When tetragonal PtAl4Ga (P4/mmm) is calculated with r²SCAN+SOC, the electronic DOS in a window of about ±0.2 eV centered on the Fermi energy is 0.237 states/eV per atom. When tetragonal ZnRhSi2 (P4/nmm) (+1.5% uniaxial strain along [010]) is calculated with HSE06, the electronic DOS in a window of about ±0.2 eV centered on the Fermi energy is 0.242 states/eV per atom, the strain energy is 0.433 meV/atom and the applied uniaxial stress (σ > 0 for tension) is 0.191 GPa. We ran rev-vdW-DF2 on orthorhombic LaIrGe2 (Cmcm) and found that its electronic DOS in a window of about ±0.2 eV centered on the Fermi energy is 0.533 states/eV per atom. When tetragonal Ti2Si (I4/mcm) is calculated with PBEsol, the electronic DOS in a window of about ±0.2 eV centered on the Fermi energy is 0.510 states/eV per atom, the Hill shear modulus is 106.0 GPa, the E_Hill is 257.1 GPa, the single-crystal elastic constant C11 is 249.9 GPa, the single-crystal elastic constant C12 is 105.8 GPa and the single-crystal elastic constant C13 is 80.54 GPa. We ran AM05 on cubic Pd2CuSn (Fm-3m) (on the lattice of Ni2CuSn) and found that its electronic DOS in a window of about ±0.2 eV centered on the Fermi energy is 0.324 states/eV per atom and its ⟨vF⟩ is 10.34 10⁵ m/s. When Sn2Zn2SeTe3 (I4/mmm) is calculated with PBEsol, the electronic DOS in a window of about ±0.2 eV centered on the Fermi energy is 0.300 states/eV per atom. When Sr2RhPtSi2 (P-4m2) (on the lattice of Sr2RhCoSi2) is calculated with PBEsol, the electronic DOS in a window of about ±0.2 eV centered on the Fermi energy is 0.349 states/eV per atom. We ran PBEsol on Ir3Te4 (R-3m) (+1.6% biaxial strain in the (11-20) plane) and found that its electronic DOS in a window of about ±0.2 eV centered on the Fermi energy is 0.862 states/eV per atom, its strain energy is 3.585 meV/atom and its mean in-plane stress σ∥ (positive = tensile) is 1.475 GPa. When NbW2S3Te3 (Cm) (+1.2% biaxial strain in the (100) plane) is calculated with r²SCAN+D3(BJ), the electronic DOS in a window of about ±0.2 eV centered on the Fermi energy is 0.355 states/eV per atom, the strain energy is 1.832 meV/atom and the mean in-plane stress σ∥ (positive = tensile) is 1.090 GPa. When Mo4Zr (I4/m) (on the lattice of Ta4Zr) is calculated with WC, the electronic DOS in a window of about ±0.2 eV centered on the Fermi energy is 0.676 states/eV per atom. We ran LDA on trigonal W2Mo2CrN5 (P3m1) (-1.5% uniaxial strain along [0001]) and found that its electronic DOS in a window of about ±0.2 eV centered on the Fermi energy is 0.633 states/eV per atom. When orthorhombic Ir5Ni (Amm2) (at 4 GPa) is calculated with r2SCAN, the electronic DOS in a window of about ±0.2 eV centered on the Fermi energy is 1.288 states/eV per atom.